We ran vdW-DF-cx on SnBiS in C2/m, no. 12 (P = 3 GPa) and found that its density of states within about 0.2 eV of the Fermi level is 0.237 states/eV per atom.
We ran HSE12s on Sc3Au2In in P4/mmm, no. 123 and found that its density of states within about 0.2 eV of the Fermi level is 0.448 states/eV per atom.
When WCo3Si5 in I-4m2 (+1.6% biaxial strain in the (001) plane) is calculated with MS-B86bl, the density of states within about 0.2 eV of the Fermi level is 0.278 states/eV per atom.
We ran vdW-DF2 on CoIr4Zn in P4/mmm, no. 123 and found that its density of states within about 0.2 eV of the Fermi level is 0.976 states/eV per atom, its spin polarisation near the Fermi level is 2.18 % and its largest spin moment on one atom is 1.233 μB.
We ran DFT (PBEsol) on Pd2AlPb3 in Fmm2, no. 42 (same cell size and shape as Pd2InPb3) and found that its density of states within about 0.2 eV of the Fermi level is 0.413 states/eV per atom, its shear modulus (Hill average) is 22.36 GPa, its Young's modulus (Hill average) is 60.24 GPa, its Poisson's ratio (Hill average) is 0.347, its longitudinal speed of sound in a polycrystal is 2.978 km/s and its transverse speed of sound in a polycrystal is 1.440 km/s.
We ran LAK on A15 Mo3Sn and found that its density of states within about 0.2 eV of the Fermi level is 0.563 states/eV per atom.
We ran r2SCAN meta-GGA on Mn3Ge in Pm-3m, no. 221 (↑↑↓ spin order) and found that its density of states within about 0.2 eV of the Fermi level is 0.563 states/eV per atom, its mean Fermi velocity is 3.771 10⁵ m/s, its spin polarisation near the Fermi level is 9.35 % and its largest spin moment on one atom is 3.528 μB. When Mn3Ge (D0_19, P63/mmc) is measured, the ordered moment is 2.4 μB (for Mn, 77 K, composition Mn3.4Ge).
When MnAs2Se2 in P-3m1 is calculated with rev-vdW-DF2, the density of states within about 0.2 eV of the Fermi level is 0.481 states/eV per atom, the largest spin moment on one atom is 2.242 μB, the magnetocrystalline anisotropy (positive for an easy axis) is -0.085 meV/atom, the magnetocrystalline anisotropy per volume (positive for an easy axis) is -0.660 MJ/m³ and the orbital moment of the most magnetic element is 0.021 μB.
We ran DFT (PBEsol) on Co4Pt5Cd in P4/mmm, no. 123 and found that its density of states within about 0.2 eV of the Fermi level is 1.036 states/eV per atom, its spin polarisation near the Fermi level is -60.58 %, its largest spin moment on one atom is 1.874 μB, its orbital moment of the most magnetic element is 0.084 μB, its shear modulus (Hill average) is 98.23 GPa and its Young's modulus (Hill average) is 257.8 GPa.
We ran SCAN on Rh4Co2In2BC in I4/mmm and found that its density of states within about 0.2 eV of the Fermi level is 0.464 states/eV per atom, its spin polarisation near the Fermi level is -20.90 % and its largest spin moment on one atom is 1.438 μB.
We ran HSE06 hybrid DFT on ZrSc2Ti3Sn3 in Amm2, no. 38 and found that its density of states within about 0.2 eV of the Fermi level is 0.755 states/eV per atom.
When TaCo4Au in F-43m, no. 216 is calculated with vdW-DF-C09, the density of states within about 0.2 eV of the Fermi level is 1.478 states/eV per atom, the spin polarisation near the Fermi level is -59.57 % and the largest spin moment on one atom is 0.724 μB.